Calculated properties

PbTiScN (P3̄m1), P3̄m1 configuration, 17% heteroatomic pairs / TM (remark: doubtful: it includes the strain energy of another functional's geometry) / energy relative to the P-3m1 order with 0% unlike pairs: 6.346 meV/atom